scheelite-type ReKO4 was studied in DD-RSH-CAM with spin-orbit coupling, where its calculated bandgap difference (lowest direct − fundamental, DD-RSH-CAM) equals 0.00 eV.